Simulation summary

With PBEsol at r²SCAN's lattice, we obtain for N on O's site next to Zn on Sn's site in rutile SnO2 (P42/mnm) (charge +3, C1 symmetry) an average distance between the defect N atom and 2 neighboring O atoms of 1.271 angstrom.

Calculations on the surface W vacancy on C11b WSi2(112) with Si termination (most stable rearrangement of the surface atoms found with 1×1 periodicity) with PBEsol + transition-state theory with r²SCAN vibrations (remark: the same calculation in r2SCAN missed its lab check on pure metals' adatoms; its lowest form is Si vacancy plus W vacancy plus Si adatom; a lower path may exist; may depend on the cell's size; this form of the face wouldn't be stable in equilibrium; may not be converged with the cell's size; an unusually large prefactor, for which the harmonic approximation is untested) yield a log10 of the surface diffusion coefficient for mass transport times layer thickness, δD_s in cm³/s, at 100 °C across [11-1] for the stoichiometric crystal of -83.2, a log10 of the surface diffusion coefficient for mass transport times layer thickness, δD_s in cm³/s, at 300 °C across [11-1] for the stoichiometric crystal of -56.2 and a log10 of the surface diffusion coefficient for mass transport times layer thickness, δD_s in cm³/s, at 400 °C across [11-1] for the stoichiometric crystal of -48.8.

Calculations on an In atom (bonded to 5 O; 2.42 Å from the defect) at an O vacancy (charge +2; the missing O was bonded to 3 In and 1 Zn; nearest metals Zn at 1.3 Å, In at 2.3 Å, In at 2.4 Å, In at 2.9 Å and Zn at 3.2 Å) in amorphous In-Zn-O with In:Zn = 5:1 with HSE06 on r²SCAN geometries (remark: such values missed their lab check, which had only other elements; a learned potential made the glass; includes a lasting rearrangement of the glass) yield a ¹¹⁵In NMR quadrupolar coupling parameter C_Q of -348 MHz.

Calculations on a single interstitial Bi atom in a-La2O3 (q = -1, EF = Eg/2 above the VBM, average of the lowest-energy sites of all cells) with HSE06 on r²SCAN geometries (remark: not checked against measurements; a learned potential made the glass; the glass settled further in some cells; this method may prefer other sites) yield an insertion energy relative to an isolated Bi atom of -1.24 eV.

Calculations on C diffusion in fcc Ir along the Σ3 (111) symmetric tilt grain boundary with tilt axis [1-10] with RPBE (remark: the same calculation in r2SCAN missed its lab check) yield an energy of the segregated solute minus that at its most stable site in bulk Ir of 0.01 eV.

With DFT-PBEsol, we obtain for Mo at the coincidence interface between Cu(111) and bcc Ta(110) (1 solute per 0.78 nm², 14:10 surface unit cell match, twist angle 10.2°, Ta strain 3.1% and -2.7%) (remark: the same calculation in r2SCAN missed its lab check; an idealized interface, with no sites tried inside the Ta; the conductor would break within itself first) a change in ideal work of separation per segregant atom, Rice-Wang thermodynamic model, segregant on the Cu fracture surface (negative if embrittling) of 1.01 eV.

With ωB97X-D3(BJ), we obtain for gaseous Pd(NH2)(hfac)⁺ (doublet, cation of: amido(hexafluoroacetylacetonato)palladium) a ZPVE of 2.549 eV.

With DLPNO-CCSD(T)/CBS//B3LYP-D4 plus ωB97M-V/SMD solvation, we obtain for the aqueous cleavage of the Si-H bond of SiH3-H by F⁻ with NH4⁺ (1 M pre-complexed etchant, +3 explicit H2O, associative route) (remark: this method missed its lab check) a ΔG of the reactant complex vs. separated reactants (25 °C) of 27.5 kJ/mol, an activation free energy from the separated reactants to the first transition state (Si–F bond formation) at 25 °C of 65.9 kJ/mol, a Gibbs free energy of the intermediate (adduct) relative to the separated reactants at 25 °C of 59.1 kJ/mol, a Gibbs free energy of TS2 (Si–H bond cleavage with H transfer) relative to the separated reactants at 25 °C of 92.8 kJ/mol and a ΔGPC relative to isolated reactants (T = 25 °C) of -24.0 kJ/mol.

Calculations on an O atom (bonded to 1 Ga and 2 Zn at 1.82 to 1.94 Å) in amorphous Ga-Zn oxide (Ga:Zn = 5:1) (defect-free, quenched sample 6) with HSE06 on r²SCAN geometries (remark: such values missed their lab check; a learned potential made the glass) yield a ¹⁷O NMR quadrupolar coupling parameter C_Q of 5.15 MHz.

With DFT (r2SCAN), we obtain for a hydrogen–lanthanum defect pair (H_i–La_Hf) in HfZrO4 (Pc, No. 7) (polar orthorhombic phase, alternating Hf/Zr (001) layers, charge state -2) (remark: such values missed their lab check) a ΔEB(O 1s) w.r.t. perfect bulk (initial-state approx., 1 atom, 2.0 Å from defect center) of -0.32 eV, a ΔEB(O 1s) w.r.t. perfect bulk (initial-state approx., 1 atom, 2.1 Å from defect center) of -0.47 eV, an O 1s binding energy shift from the defect-free crystal in the initial-state approximation, for one atom 2.4 Å from the defect centre (lower value of 2 site types at this distance) of -0.44 eV, an O 1s BE shift vs. defect-free bulk in the initial-state approximation (single atom 2.4 Å from the defect centre, higher-valued of 2 environments at this distance) of 0.01 eV, a ΔEB(O 1s) w.r.t. perfect bulk (initial-state approx., 1 atom, 2.9 Å from defect center) of -0.43 eV and an O 1s binding energy shift from the defect-free crystal in the initial-state approximation, for one atom 3.1 Å from the defect centre (lower value of 2 site types at this distance) of -0.28 eV.

With RPBE//r²SCAN+rVV10, we obtain for the reaction SiH(NMe2)3 → SiH(NMe2)2* + NMe2* (dissociative adsorption) on bare α-Al2O3(0001) (A_cell = 1.37 nm²) (remark: r2SCAN+rVV10 missed its lab check on barriers) a ΔE‡ relative to the adsorbed reactants of 0.59 eV and a relative energy of the TS (separated reactants = 0) of 0.32 eV.

Calculations on the reaction (O)2SiHCl* + H2O → (O)2SiH(OH)* + HCl (co-reactant's ligand exchange; following O-H* + SiHCl3 → O-SiHCl2* + HCl and then O-H* + O-SiHCl2* → (O)2SiHCl* + HCl; the grafted Si is bonded to two O of the surface) on amorphous SiO2 with 4.1 OH per nm² (1.45 nm² cell) with HSE06-D3(BJ)//r²SCAN+rVV10 with a ωB97M-V cluster correction (remark: not checked against measurements; one patch of a glass that a learned potential made) yield a pre-reaction adsorption energy (negative = energetically favorable) of -0.54 eV, a reaction energy from separated reactants to separated products of -0.15 eV, an E(adsorbed products before desorption) − E(separated reactants) of -0.46 eV and a gaseous product desorption energy of 0.30 eV.

Calculations on the reaction O(surface) + F2(g) → 2 F(surface) + 1/2 O2(g) on fluorinated monoclinic HfO2(001), with 7.6 bridging F per nm², after replacing 5.7 O per nm² by 2 F each (1.05 nm² slab cell) with RPBE//r²SCAN+rVV10 (remark: not checked against measurements; the starting surface has a lower form) yield a coverage-averaged reaction energy, 0 → this coverage of -3.94 eV.

With HISS, we obtain for H interstitial in the interfacial region of HfO2 on In-terminated (001) InAs (6.2 Å into the InAs from interface 1, the upper cation-terminated (001) face of InAs against HfO2, bonded to 1 As at charge +1, bonded to 1 In at charge -1, Fermi level at the VBM of InAs, against H2 molecules) (remark: one site in one model; not checked against measurements) a formation energy of the defect with charge q = +1 of 0.32 eV and a formation energy of the defect with charge q = 0 of 1.73 eV.

Calculations on a silicon–aluminum defect pair (SiGe–AlGe) in hexagonal GeO2 (charge 0, spin 1/2, about C1 symmetry, nucleus: Si with 4 O at 1.60 to 1.63 Å, part of the defect, 3.48 Å from the atom with the most spin) with hybrid DFT (HSE06) (remark: HSE06, which gave the structure, may spread the hole too far; the isotropic part lacks core polarization) yield a smallest-magnitude principal value of the ²⁹Si hyperfine tensor of 0.93 MHz, a ²⁹Si principal hyperfine coupling constant (intermediate in magnitude) of 1.90 MHz and a largest-magnitude principal value of the ²⁹Si hyperfine tensor of 1.98 MHz.

With PBE0-D3(BJ)//ωB97X-D3(BJ), we obtain for the gas-phase metathesis NbBr5 + Al(N(CH3)2)3 → Nb(N(CH3)2)Br4 + Al(N(CH3)2)2Br (remark: not checked against measurements) a H(products) − H(reactants) at 298 K of -88.8 kJ/mol.

Calculations on [Co(CH2N5)(CH3N5)(OH)(H2O)3]⁺ dissolved in water (octahedral, singlet, ligand bound by 2 ring N, protonated at ring N; ligand, in any protonation state: 5-aminotetrazolate) with B3LYP-D4/C-PCM with 12 explicit outer waters yield a Co–N(ligand ring) bond length (mean) of 1.907 angstrom, an average cobalt–hydroxide bond distance of 1.868 angstrom, an average Co–OH₂ bond length of 1.959 angstrom, a number of H-bonds donated to outer-shell waters of 5 and a count of accepted hydrogen bonds from outer-sphere water of 5.

Calculations on an O atom (bonded to 1 Si at 1.69 Å, 1 Al at 1.84 Å and 1 Ta at 2.23 Å; bonded to the added Si; 2.1 Å into the amorphous Al2O3 from the electrode's outer plane) at Si on Al's site (2.9 Å into the amorphous Al2O3 from the electrode's outer plane) in a stack of TaN(001)/a-Al2O3/TaN(001) stack with 4.8 extra O atoms per nm² with r²SCAN ΔSCF (remark: atoms' shifts narrowly missed their lab check; one small model of the interface; the stack has a lower, rebuilt form) yield an O 1s chemical shift relative to the same atom in the absence of the defect of 0.89 eV.

Calculations on the reaction HCOOH* → HCO* + OH* on Ru(10-15) precovered with 1.2 dmbd per nm² (1.69 nm² cell, dmbd: 2,3-dimethylbutadiene) with rev-vdW-DF2 (remark: this method missed its lab check on clean surfaces' barriers; the clean surface's cell may differ in width) yield a change in transition-state energy from the clean surface, with both energies relative to the gas of -0.04 eV.

Calculations on the reactant complex (RC) for the abstraction Zn(C2H5)2(g) + CH3(g) → Zn(C2H4)(C2H5)(g) + CH4(g) (multiplicity: doublet) with ωB97X-D3(BJ) yield a C–H separation for the bond that undergoes scission in the reaction of 1.10 angstrom, a C-H Mayer bond order (bond broken by the reaction) of 0.97, a C–H distance (bond formed in the reaction) of 2.96 angstrom and a carbon-hydrogen bond order from Mayer analysis for the bond that the reaction forms of 0.00.

Calculations on the reaction AsH* → As* + H* (decomposition of an adsorbed fragment; the group's H moves to a surface Ge atom that is bonded to its site) bridging neighbouring atoms of two dimers in one row (Ge and Ge) on Si(001)-2×1 slab with Ge as its top layer and no other adsorbates (A_cell = 2.36 nm²) with rev-vdW-DF2//r²SCAN+rVV10 (remark: not checked against measurements) yield a ΔE_rxn (product minus reactant energy) of 0.35 eV and a reaction energy (to the product, at the best site found) of -0.62 eV.

Calculations on the etch step (*C)3CH + CH3(g) → (*C)3C• + CH4(g) (CH3• taking H) on H-terminated diamond(111), one H per top-layer C atom (A_cell = 0.88 nm²) with HSE06-D3(BJ)//r²SCAN+rVV10 with a ωB97M-V cluster correction (remark: not checked against measurements) yield an energy of adsorption before reaction (negative = favourable) of -0.11 eV, a reaction energy from separated reactants to separated products of -0.23 eV, a ΔE_rxn from isolated reactants to adsorbed products (before desorption) of -0.37 eV and a desorption energy of the gas-phase product of 0.14 eV.

With PBEsol + non-self-consistent spin-orbit coupling on rescaled r²SCAN geometries, we obtain for a suspended (001)-oriented film, 0.59 nm in thickness, of TaAs (I41md, No. 109) (asymmetric slab of 4 atomic layers, ordered F adlayer (8.4 atoms/nm²) on the Ta-terminated top surface, 300 K, transport along the lower-conductivity in-plane <100> direction) (remark: not checked against measurements) a ballistic Landauer conductance per width of 3.91 G₀/nm, a Sharvin conductance per unit cross section GSh/A of 0.520 ×10¹⁵ S/m², a ballistic conductance per area normalized to the bulk value of 15.8 and a conductivity relative to bulk at the same constant relaxation time of 13.2.

Calculations on the reactant complex of the gas-phase abstraction IrCl(CO)3 + SiCl3 → Ir(CO)3 + SiCl4 (doublet) with ωB97M-V//ωB97X-D3(BJ) (remark: not checked against measurements; strong spin-orbit coupling is left out) yield a H_rel (298 K, separated reactants as zero) of -167.6 kJ/mol.

With r²SCAN+rVV10//rev-vdW-DF2, we obtain for H loss from adsorbed AlH(CH3)2 to give Al(CH3)2* and H* on the Al/Sc termination of Al3Sc(111) after preadsorption of 8.6 Br atoms nm⁻² (slab cell with a surface area of 1.16 nm²) (remark: this method puts whole depositions too far uphill; the layer rearranges into a higher form than its reference, and a lower one may exist; an adsorbed state may be short-lived) a ΔE_rxn (species adsorbed separately) of -0.63 eV.

With binary-encounter-Bethe (BEB) theory on G0W0 levels//ωB97X-D3(BJ), we obtain for gaseous RuMeF (name: fluoro(methyl)ruthenium) (remark: not checked against measurements) an electron-impact total ionization cross section (TICS) at 10 eV of 0.0887 Å², an electron-impact total ionization cross section (TICS) at 12 eV of 0.505 Å², an electron-impact total ionization cross section (TICS) at 15 eV of 1.62 Å², an electron-impact total ionization cross section (TICS) at 20 eV of 3.90 Å², an electron-impact total ionization cross section (TICS) at 30 eV of 6.96 Å² and an electron-impact total ionization cross section (TICS) at 50 eV of 9.48 Å².

With DD-r²SCAN, we obtain for As on Al's site in wurtzite AlN (P63mc) (net spin 0 μB at charge 0 and 1 μB at charge -1) (remark: one charge is never the lowest (negative U)) a generalized coordinate change ΔQ, charge states 0/-1 of 3.53 amu^½ Å and a max. atomic displacement, 0/-1 of 0.37 angstrom.

With hybrid DFT (HSE06), we obtain for O-vacancy defect near the interface of an amorphous Al2O3 film on amorphous SiO2 (2.6 Å into the amorphous Al2O3 from interface 1, total charge 0, reaction: the O vacancy + H2 → 2 H on its cations) (remark: one path at one site in one model; not checked against measurements) a barrier for the forward reaction of 0.33 eV, a reverse barrier of 2.34 eV and an energy of the final state relative to the initial state of -2.01 eV.

Calculations on the surface reaction cyclo[CH2CH2CH2CH2CH2](ads) → cyclo[CH2CH2CH2CH2CH](ads) + H(ads) on Ti5Si3(0001) with mixed Si/Ti termination with harmonic transition-state theory on optB88-vdW//rev-vdW-DF2 (remark: the same calculation in rev-vdW-DF2 missed its lab check on barriers; the program warned about an electronic state) yield a log10 of the rate constant of the forward reaction in s⁻¹ at 200 °C of 11.3, a log10 of the rate constant of the forward reaction in s⁻¹ at 300 °C of 11.5, a log10 of the rate constant of the forward reaction in s⁻¹ at 400 °C of 11.8, a log10 of the site-normalized backward rate constant in s⁻¹ at unit coverages, 300 °C of -5.5 and a log10 γ at 300 °C, γ = reaction probability per gas-surface collision of -0.5.

With HISS, we obtain for a Ga dangling bond (backed by three N) with Mg in place of the Ga near the interface of Al2O3 on Al0.25Ga0.75N(0001) (0.8 Å into the Al0.25Ga0.75N from interface 1, the Ga face, (0001), of Al0.25Ga0.75N against Al2O3) (remark: one site in one model; a hybrid's energy for a metal is a doubtful reference; not checked against measurements) a passivation reaction energy (negative if exothermic) exchanging atoms with hcp Mg and α-Ga (Fermi level at mid-gap of Al0.25Ga0.75N) of -0.90 eV.

With RPBE//rev-vdW-DF2, we obtain for the decomposition of surface-bound SiH3Cl to surface-bound SiH2Cl and H on Si-terminated IrSi(011) (b < a < c) bearing an F precoverage of 5.1 per nm² (slab cell with a surface area of 1.57 nm²) (remark: it may split as it lands; the reactant is unbound in this method, so this means little) an activation barrier relative to the adsorbed reactant of 0.18 eV.

With RPBE on r²SCAN geometries, we obtain for a single interstitial Zn atom in a-Ta75Si25 (relaxed from the largest voids, site-averaged) (remark: the same calculation in r2SCAN missed its lab check; a learned potential made the glass; some hops don't start from their lowest state; single hops understate the barrier to diffusion) a lowest single-hop migration barrier of 0.67 eV and a solution energy at the transition state of the lowest-barrier hop (bulk Zn reference) of 1.95 eV.